Simulation summary

We ran HISS on a film with its surfaces parallel to the (001) planes of yttrium oxide (Y2O3) (roughly 13 angstroms thick) and found that its computed band gap E_g is 3.9 eV. We ran r2SCAN+rVV10 on Li4MgCdCo2N4 (Pm) (remark: not the ground state) and found that its computed band gap E_g is 0.4 eV. We ran HSE06 on monoclinic La6GeSe5 (C2/m, No. 12) and found that its computed band gap E_g is 0.0 eV. When the (001) surface plane of orthorhombic VPtB (Cmcm, No. 63) (4.4 Å thick) is calculated with PBEsol, the computed band gap E_g is 0.0 eV. When the (10-10) surface plane of hexagonal barium oxide (BaO) (P63/mmc, No. 194) (15.6 Å thick) is calculated with vdW-DF2, the computed band gap E_g is 1.3 eV. As measured, bulk BaO (rocksalt, Fm-3m) has a band gap of 4.0 eV. When FrOsF6 (R-3) is calculated with HSEsol, the computed band gap E_g is 3.5 eV. We ran r2SCAN-L on Sn2PtS4Se2 (Cm) and found that its computed band gap E_g is 1.3 eV. When the (100) surface of HfTaAu (P4/nmm) (6.9 Å film) is calculated with r2SCAN+SOC, the computed band gap E_g is 0.0 eV.